First-principles data

With PBEsol, we obtain for CuNiSeS [P3m1] a near-Fermi-level density of states (DOS, window half-width ≈ 0.4 eV) of 0.534 states/eV per atom and a CuNiS2–CuNiSe2 mixing energy (P3m1 endmembers as reference) of 7.998 meV per atom.